Simulation summary

formula  space group  method  remark  energy relative to the composition-weighted average of ZrNbW and ZrVW in their Imma forms [meV per atom]
Zr4Nb3VW4  P2/m  r2SCAN+SOC  doubtful: it includes the strain energy of another functional's geometry  2.582